Simulation summary

compound; symmetry; system; theory; remark; result
Hf2As; P-62m; (10-10) surface, 18.7 Å film; r2SCAN+SOC; -; theoretical band gap 0.0 eV
Ga₃BN₃P; P3m1, #156; -; hybrid DFT (HSE06); -; "lattice constant a 3.182 Å; lattice constant c 10.54 Å; density 5.260 g/cm³; mean distance to the nearest neighbour 1.859 Å; shortest distance between two atoms 1.584 Å"
SnGe3O8; P2/m; Zr substituting for Sn, 1 in 4; DFT-PBEsol; -; substitution energy -4.7 eV
WAl₅; P6₃22, #182; point defect Mo_{W}, site fraction 1/6; DFT-PBEsol; -; density of states within about 0.4 eV of the Fermi level 0.197 states/eV per atom
Mg4AgCu; I422; (100) surface, 6.5 Å film; hybrid DFT (HSE06); -; work function 3.3 eV
δ-WN; -; point defect B_{N}, x_B = 12.5%; hybrid DFT (HSE06); -; density of states within about 0.4 eV of the Fermi level 0.375 states/eV per atom
Y₃PtIn₅; P31m, #157; -; DFT (r2SCAN); -; "lattice constant a 7.487 Å; lattice constant c 4.456 Å"
PuRuB₄; Cmmm, #65; -; DFT (r2SCAN); not the ground state; net moment 0.8 μB per atom
(112̄0)-oriented SrTa₂O₆ surface; P3̄1m, #162; 7.9 Å thick layer; HISS; -; electron affinity 2.6 eV
(112̄0)-oriented Ti₄AuAsN₂ surface; P6̄m2, #187; 7.7 Å thick layer; BEEF-vdW; doubtful: it includes the strain energy of another functional's geometry; surface energy 1.7 J/m²
(110)-oriented LaY₄Ag surface; P4/mmm, #123; 10.1 Å thick layer; MACE-MPA-0 (machine-learned potential); -; surface energy 0.8 J/m²
Rh2Ni; Pmmn; (001) surface, 15.5 Å film; HSE03; -; net moment 0.9 μB per atom
Rb₂InBiBr₆; R3, #146; point defect Ba_{Rb} (site 1 of 2), site fraction 1/6; DFT (LDA); doubtful: the moment doesn't fit the electron count, so bands are partly filled on this k-mesh; "net spin moment of the cell 0.721 μB; largest spin moment on one atom 0.182 μB"
HfZrTi₂N₄; P4/mmm, #123; -; DFT-PBEsol; -; density of states within about 0.4 eV of the Fermi level 0.423 states/eV per atom
Hf₂SnS₆; P3̄1m, #162; 2D sheet, 1L nanosheet; r2SCAN+D3(BJ); -; mean electron mass 0.38 electron masses
Sr2PdAg; P21/m; (010) surface, 4.6 Å film; HISS; -; work function 2.8 eV